Calculated properties

MeOH adsorbed on amorphous InGaZnO4 with 6.9 OH per nm², coverage 0.86 per nm², intact / HSE06-D3//r2SCAN+rVV10 (remark: not checked against measurements; one small patch, and a learned potential made the glass; the surface is metastable, as it has a lower form; at best metastable, as a reacted form is lower in r2SCAN+rVV10) / E_ads (negative for stable adsorption) -0.90 eV
CF4 adsorbed on Si(100)-(2×1), with one H on each dimer atom, coverage 0.85 per nm², intact / rev-vdW-DF2//r2SCAN+rVV10 (remark: not checked against measurements) / E_ads (negative for stable adsorption) -0.14 eV
cyclo[C(CH(CH3)2)CH2CH2C(CH3)CHCH] adsorbed on Ru(10-11) / rev-vdW-DF2 (remark: this method missed its lab check; some starts fell apart, so it may be short-lived) / adsorption energy (negative values indicate binding) -2.93 eV / E_f (vs. CH4(g), H2(g)) 5.74 eV
Si2H6 adsorbed on Br-precovered Mo(110) with 5.3 Br atoms per nm², periodic surface cell of 1.12 square nanometres / optB88-vdW//rev-vdW-DF2 (remark: the same calculation in rev-vdW-DF2 missed its lab check on clean surfaces; an adsorbed state may be short-lived; only a state on top of the layer, and a chemisorbed one may have been missed; it may split as it lands) / adsorption energy (negative values indicate binding) -0.40 eV
HfCl4/anatase-TiO2(101), clean surface, molecularly adsorbed at 0.86 per nm² / RPA+rSE@PBEsol//r2SCAN+rVV10 (remark: not checked against measurements) / E_ads (negative for stable adsorption) -3.20 eV
HCHO adsorbed on hydroxylated monoclinic ZrO2(-111), with 4.5 bridging OH per nm², coverage 0.75 per nm², intact / r2SCAN+rVV10 (remark: not checked against measurements; a bond of the surface opens) / E_ads (negative for stable adsorption) -1.54 eV
atomic F adsorbed on Ir(211) / RPBE//rev-vdW-DF2 (remark: the same calculation in rev-vdW-DF2 missed its lab check) / adsorption energy (negative values indicate binding) -3.79 eV / E_f (vs. HF(g), H2(g)) -0.10 eV
BuSH adsorbed on diamond(100)-(2×1), with one H on each dimer atom, molecularly adsorbed at 0.99 per nm² / RPBE-D3//r2SCAN+rVV10 (remark: not checked against measurements) / E_ads (negative for stable adsorption) -0.46 eV
Al(CH3)3 adsorbed on Al/Ni-terminated NiAl(110) / RPBE//rev-vdW-DF2 (remark: the same calculation in rev-vdW-DF2 missed its lab check) / adsorption energy (negative values indicate binding) 0.05 eV / formation energy, ΔE_form, using solid Al, CH4 gas and H2 gas as references 2.15 eV
SiH2I2 adsorbed on the Si-terminated (10-11) surface of hexagonal MoSi2 / rev-vdW-DF2 (remark: this method missed its lab check) / adsorption energy (negative values indicate binding) -0.64 eV / energy of formation from HI(g), SiH4(g) and H2(g) -1.97 eV
H2O adsorbed on hydroxylated α-Al2O3(0001), with 5.1 terminal OH and 5.1 bridging OH per nm², molecularly adsorbed at 0.73 per nm² / r2SCAN+rVV10 (remark: not checked against measurements) / E_ads (negative for stable adsorption) -1.04 eV
aniline adsorbed on α-cristobalite SiO2(101) with 2.4 OSiMe3 and 2.4 OH per nm², molecularly adsorbed at 0.61 per nm² / RPA@PBEsol//r2SCAN+rVV10 (remark: not checked against measurements; distant slab atoms move, so it may depend on the cell's size; one of several forms of this termination) / E_ads (negative for stable adsorption) -0.67 eV